First-principles data

[HISS+SOC] CsK3AuCl3 (Pm-3m), +3% biaxial strain in the (111) plane: calculated energy band gap = 4.33 eV
[N12-SX] SnHf₂As₃ (P4̄m2), lattice fixed to that of Hf₂GeAs₃: calculated energy band gap = 0.00 eV
[SG4] Ca₂KRbSb₂ (P4mm): calculated energy band gap = 1.45 eV
[HSE12s] AlCuZr₂ (I4/mmm): calculated energy band gap = 0.00 eV
[TPSSh] HgCu₂SiSeS₂Te (Cm), uniaxial strain ε = -1.5% along [100]: calculated energy band gap = 1.00 eV
[r2SCAN] elemental chlorine (Cmce), under 2 GPa: calculated energy band gap = 2.91 eV
[LDA] MoNaCl₆ (R3̄), uniaxial strain ε = +3% along [0001]: calculated energy band gap = 0.00 eV
[SCAN0] Rb₂SF₄Br₂ (I4/mmm), lattice fixed to that of Rb₂SeF₄Br₂: calculated energy band gap = 2.93 eV